Calculated properties

At the r2SCAN+rVV10 level, tricarbonyl(cycloheptatriene)molybdenum adsorbed on a full inhibitor layer of aniline (bound by aniline → C6H6N* + ½ H2; 2.0 per nm²), less one molecule per cell, on clean tungsten (110) surface (lateral cell area: 1.48 nm²) (remark: the adsorbed molecule has taken so much charge that it has all but reacted) shows a shortest distance from the molecule's C to the surface's W of 2.14 Å, a shortest distance from the molecule's Mo to the surface's W of 2.74 Å, a precursor Mo height above the top non-hydrogen atom of the undisturbed layer of -0.2 Å and a Bader net charge of the adsorbate of -3.13 e.